Compound; Symmetry; Case; Functional; Remark; Surface energy [J/m2]
monoclinic FeSSb; P21/c; (010) surface, film thickness 11.7 Å; DFT (LDA); doubtful: it includes the strain energy of another functional's geometry; 1.55